Computed values

PW91 predicts that S incorporated on the Br sublattice (SBr) in silver sodium bromide (AgNaBr2) (space group R-3m) (1-in-14 replacement) has a net spin magnetic moment per cell of 0.999 Bohr magnetons and a largest on-site spin moment of 0.310 Bohr magnetons.
PBE+D3 gives a neutral P interstitial in Cu3PS4 (space group Pmn21) (32-atom cell) a net spin magnetic moment per cell of 0.962 Bohr magnetons and a largest on-site spin moment of 0.132 Bohr magnetons.
PBEsol predicts that Mn substituting for Cu (next to 6 Cu and 6 Rh) in Rh3AgCu4 (space group P3m1) (6.25% Mn) (remark: doubtful) has a net spin magnetic moment per cell of 3.637 Bohr magnetons and a largest on-site spin moment of 3.315 Bohr magnetons.
SCAN predicts that a neutral Rb vacancy (4-fold site) in Rb4STe (space group R-3m) (24-atom cell) has a net spin magnetic moment per cell of 1 Bohr magnetons and a largest on-site spin moment of 0.154 Bohr magnetons.